## Zn3AuRh2 (P4/mmm, #123)
r²SCAN results
zz component of the Au electric-field-gradient tensor in its principal axis system: -19.2 ×10²¹ V/m²
asymmetry parameter of the electric field gradient at Au: 0.00
Au quadrupolar coupling magnitude: 253 MHz
highest pure quadrupole resonance frequency of gold: 127 MHz

## Zn6Au2Zr (C2/m, #12)
r²SCAN results
zz component of the Au electric-field-gradient tensor in its principal axis system: 13.2 ×10²¹ V/m²
asymmetry parameter of the electric field gradient at Au: 0.79

## SnAu (P21/m, #11)
r²SCAN results
zz component of the Au electric-field-gradient tensor in its principal axis system: 7.06 ×10²¹ V/m²
asymmetry parameter of the electric field gradient at Au: 0.69
Au quadrupolar coupling magnitude: 93.4 MHz
highest pure quadrupole resonance frequency of gold: 50.2 MHz

## Au2Cu2Se7 (P-1, #2)
r2SCAN+rVV10 results
zz component of the Au electric-field-gradient tensor in its principal axis system: 22.9 ×10²¹ V/m²
asymmetry parameter of the electric field gradient at Au: 0.26

## YIrGa4 (Pmma)
r²SCAN results
zz component of the Ir electric-field-gradient tensor in its principal axis system: -8.64 ×10²¹ V/m²
asymmetry parameter of the electric field gradient at Ir: 0.34
Ir quadrupolar coupling magnitude: 170 MHz
highest pure quadrupole resonance frequency of iridium: 86.8 MHz

## Ir4NiW3 (I4/mmm, #139)
r²SCAN results
zz component of the Ir electric-field-gradient tensor in its principal axis system: -0.46 ×10²¹ V/m²
asymmetry parameter of the electric field gradient at Ir: 0.41

## Au2PtIrBa6 (R3, #146)
r²SCAN results
zz component of the Ir electric-field-gradient tensor in its principal axis system: -1.22 ×10²¹ V/m²
asymmetry parameter of the electric field gradient at Ir: 0.00
Ir quadrupolar coupling magnitude: 24.1 MHz
highest pure quadrupole resonance frequency of iridium: 12.0 MHz
zz component of the Pt electric-field-gradient tensor in its principal axis system: -1.68 ×10²¹ V/m²
asymmetry parameter of the electric field gradient at Pt: 0.00

## OsAg2RbBr8 (P-1, #2)
r2SCAN+rVV10 results
zz component of the Os electric-field-gradient tensor in its principal axis system: 15.6 ×10²¹ V/m²
asymmetry parameter of the electric field gradient at Os: 0.09
Os quadrupolar coupling magnitude: 325 MHz
highest pure quadrupole resonance frequency of osmium: 163 MHz

## Pd3AuSn6 (R-3m)
r²SCAN results
zz component of the Au electric-field-gradient tensor in its principal axis system: -21.0 ×10²¹ V/m²
asymmetry parameter of the electric field gradient at Au: 0.00
Au quadrupolar coupling magnitude: 278 MHz
highest pure quadrupole resonance frequency of gold: 139 MHz

## Sr2ZrIrO6 (I4/m)
r²SCAN results
zz component of the Ir electric-field-gradient tensor in its principal axis system: -6.07 ×10²¹ V/m²
asymmetry parameter of the electric field gradient at Ir: 0.00
Ir quadrupolar coupling magnitude: 120 MHz
highest pure quadrupole resonance frequency of iridium: 59.8 MHz

## PtPdSb (Pnma, #62)
r²SCAN results
zz component of the Pt electric-field-gradient tensor in its principal axis system: -6.46 ×10²¹ V/m²
asymmetry parameter of the electric field gradient at Pt: 0.60

## OsCs2Cl5F (I4mm, #107)
r2SCAN+rVV10 results
zz component of the Os electric-field-gradient tensor in its principal axis system: 30.1 ×10²¹ V/m²
asymmetry parameter of the electric field gradient at Os: 0.00

## Au4Li15 (I-43d, #220)
r²SCAN results
zz component of the Au electric-field-gradient tensor in its principal axis system: -2.56 ×10²¹ V/m²
asymmetry parameter of the electric field gradient at Au: 0.00
Au quadrupolar coupling magnitude: 33.9 MHz
highest pure quadrupole resonance frequency of gold: 17.0 MHz

## Ga2AuSr8 (Cm, #8)
r²SCAN results
zz component of the Au electric-field-gradient tensor in its principal axis system: 18.2 ×10²¹ V/m²
asymmetry parameter of the electric field gradient at Au: 1
Au quadrupolar coupling magnitude: 241 MHz
highest pure quadrupole resonance frequency of gold: 139 MHz
asymmetry parameter of the electric field gradient at Ga: 0.32

## PtLa2CaSr (P4/mmm, #123)
r²SCAN results
zz component of the Pt electric-field-gradient tensor in its principal axis system: -43.2 ×10²¹ V/m²
asymmetry parameter of the electric field gradient at Pt: 0.00

## Au2IrTi2 (Cmmm, #65)
r²SCAN results
zz component of the Ir electric-field-gradient tensor in its principal axis system: -2.03 ×10²¹ V/m²
asymmetry parameter of the electric field gradient at Ir: 0.12